Simulation summary

* tetragonal KNaLaNbO5 [P4/nmm], La monovacancy (V_La): HSE06 trap level E_t − E_v (2+/0) 1.03 eV, trap depth E_c − E_t (2+/0) 4.04 eV
* rhombohedral Ca3N2 (calcium nitride) [R-3c], substitutional C on the N site (C_N): HSE06 trap level E_t − E_v (0/-) 1.45 eV, trap depth E_c − E_t (0/-) 0.26 eV
* cubic yttrium oxide, substitutional Si on the Y site (Si_Y): r²SCAN trap level E_t − E_v (2+/+) 0.03 eV, trap level E_t − E_v (+/-) 3.93 eV
* orthorhombic PtSiSb [Pbca], substitutional C on the Sb site (C_Sb): r²SCAN with HSE06 band edges trap level E_t − E_v (0/-) 0.00 eV, trap depth E_c − E_t (0/-) 0.38 eV